DFT results

LaIrAs (space group I41md) was studied in r²SCAN, where its unscreened Drude plasma energy equals 3.05 eV, its smallest eigenvalue of the unscreened plasma frequency tensor equals 2.69 eV, its lowest plasmon energy ħω_pl equals 14.37 eV, its absorptance averaged over the solar spectrum in the opaque limit equals 52 %, its VLT (10 nm film) equals 27 % and its hyperbolic spectral bandwidth Δ(ħω) equals 0.00 eV.
LaNiIn (space group P-62m) was studied in r²SCAN, where its unscreened Drude plasma energy equals 3.21 eV, its smallest eigenvalue of the unscreened plasma frequency tensor equals 2.71 eV, its lowest plasmon energy ħω_pl equals 12.23 eV, its Q_LSP (−ε′/ε″) at 633 nm equals 0.20, its absorptance averaged over the solar spectrum in the opaque limit equals 42 % and its VLT (10 nm film) equals 24 %.
ZrPd6Pt2 (space group C2/m) was studied in r²SCAN, where its unscreened Drude plasma energy equals 3.64 eV, its smallest eigenvalue of the unscreened plasma frequency tensor equals 3.21 eV, its lowest plasmon energy ħω_pl equals 8.53 eV, its Q_LSP (−ε′/ε″) at 633 nm equals 0.42, its absorptance averaged over the solar spectrum in the opaque limit equals 34 % and its VLT (10 nm film) equals 21 %.
Within r²SCAN, Nb2PdAu (space group P4/mmm) is found to have an unscreened Drude plasma energy of 6.33 eV, a smallest eigenvalue of the unscreened plasma frequency tensor of 5.60 eV, a lowest plasmon energy ħω_pl of 13.03 eV, a Q_LSP (−ε′/ε″) at 633 nm of 0.72, an absorptance averaged over the solar spectrum in the opaque limit of 33 % and a VLT (10 nm film) of 27 %.
Within r²SCAN, Mg5GaSn4 (space group P4/mmm) is found to have an unscreened Drude plasma energy of 9.35 eV, a smallest eigenvalue of the unscreened plasma frequency tensor of 6.56 eV, a lowest plasmon energy ħω_pl of 12.89 eV, a Q_LSP (−ε′/ε″) at 633 nm of 0.58, an absorptance averaged over the solar spectrum in the opaque limit of 17 % and a VLT (10 nm film) of 18 %.
Within r²SCAN, Mg4ZrZn5 (space group P4/mmm) is found to have an unscreened Drude plasma energy of 5.34 eV, a smallest eigenvalue of the unscreened plasma frequency tensor of 4.10 eV, a lowest plasmon energy ħω_pl of 13.45 eV, a Q_LSP (−ε′/ε″) at 633 nm of 0.80, an absorptance averaged over the solar spectrum in the opaque limit of 24 % and a VLT (10 nm film) of 18 %.
Within r²SCAN, YRh2 (space group P63/mmc) is found to have an unscreened Drude plasma energy of 2.17 eV, a smallest eigenvalue of the unscreened plasma frequency tensor of 2.04 eV, a lowest plasmon energy ħω_pl of 9.70 eV, a Q_LSP (−ε′/ε″) at 633 nm of 0.09, an absorptance averaged over the solar spectrum in the opaque limit of 36 % and a VLT (10 nm film) of 16 %.
Pd8Sb2S (space group C2/m) was studied in r²SCAN, where its unscreened Drude plasma energy equals 3.67 eV, its smallest eigenvalue of the unscreened plasma frequency tensor equals 2.56 eV, its Q_LSP (−ε′/ε″) at 633 nm equals 0.12, its absorptance averaged over the solar spectrum in the opaque limit equals 43 %, its VLT (10 nm film) equals 30 % and its hyperbolic spectral bandwidth Δ(ħω) equals 0.00 eV.
Within r²SCAN, Rh2CuZn3 (space group P4/mmm) is found to have an unscreened Drude plasma energy of 5.62 eV, a smallest eigenvalue of the unscreened plasma frequency tensor of 4.97 eV, a lowest plasmon energy ħω_pl of 12.99 eV, a Q_LSP (−ε′/ε″) at 633 nm of 0.23, an absorptance averaged over the solar spectrum in the opaque limit of 38 % and a VLT (10 nm film) of 24 %.
Within r²SCAN, La2IrPt4Ga3 (space group P-4m2) is found to have an unscreened Drude plasma energy of 3.36 eV, a smallest eigenvalue of the unscreened plasma frequency tensor of 2.52 eV, a lowest plasmon energy ħω_pl of 13.51 eV, a Q_LSP (−ε′/ε″) at 633 nm of 0.34, an absorptance averaged over the solar spectrum in the opaque limit of 41 % and a VLT (10 nm film) of 30 %.
PdCu5Ge2 (space group Pbam) was studied in r²SCAN, where its unscreened Drude plasma energy equals 6.74 eV, its smallest eigenvalue of the unscreened plasma frequency tensor equals 6.41 eV, its lowest plasmon energy ħω_pl equals 16.65 eV, its Q_LSP (−ε′/ε″) at 633 nm equals 1.6, its absorptance averaged over the solar spectrum in the opaque limit equals 25 % and its VLT (10 nm film) equals 42 %.
Within r²SCAN, Zr7Te (space group Fm-3m) is found to have an unscreened Drude plasma energy of 4.80 eV, a lowest plasmon energy ħω_pl of 17.07 eV, a Q_LSP (−ε′/ε″) at 633 nm of 0.15, an absorptance averaged over the solar spectrum in the opaque limit of 37 %, a VLT (10 nm film) of 21 % and an average interband dielectric loss factor ε″ over the 800–2500 nm band of 43.
PrCu2Sn2 (space group P4/nmm) was studied in r²SCAN, where its unscreened Drude plasma energy equals 4.60 eV, its smallest eigenvalue of the unscreened plasma frequency tensor equals 3.74 eV, its lowest plasmon energy ħω_pl equals 13.29 eV, its absorptance averaged over the solar spectrum in the opaque limit equals 41 %, its VLT (10 nm film) equals 21 % and its hyperbolic spectral bandwidth Δ(ħω) equals 0.00 eV.
Within r²SCAN, Ti2PtCu (space group I4/mmm) is found to have an unscreened Drude plasma energy of 5.18 eV, a lowest plasmon energy ħω_pl of 13.26 eV, a Q_LSP (−ε′/ε″) at 633 nm of 0.40, an absorptance averaged over the solar spectrum in the opaque limit of 37 %, a VLT (10 nm film) of 31 % and a hyperbolic spectral bandwidth Δ(ħω) of 0.00 eV.
Within r²SCAN, inverse Heusler Fe2MnGa is found to have an unscreened Drude plasma energy of 5.64 eV, a lowest plasmon energy ħω_pl of 15.89 eV, an absorptance averaged over the solar spectrum in the opaque limit of 41 %, a VLT (10 nm film) of 28 % and an average interband dielectric loss factor ε″ over the 800–2500 nm band of 24.
ordered Sr0.5Ca0.5Ag (space group P4/mmm) was studied in r²SCAN, where its unscreened Drude plasma energy equals 5.72 eV, its smallest eigenvalue of the unscreened plasma frequency tensor equals 5.50 eV, its lowest plasmon energy ħω_pl equals 7.12 eV, its Q_LSP (−ε′/ε″) at 633 nm equals 0.23, its absorptance averaged over the solar spectrum in the opaque limit equals 35 % and its VLT (10 nm film) equals 42 %.